LaSc(BO3)2 (R-3c) / HSE06 / computed lowest direct bandgap 6.85 eV
HoIr2Si (I41/amd) / PBE (remark: 4f moments left out) / net spin moment 0.00 Bohr magnetons per atom